DFT results

NiSiZr [P4/nmm]; r²SCAN+rVV10; electronic density of states near the Fermi level (within about 0.2 eV) 0.548 states/eV per atom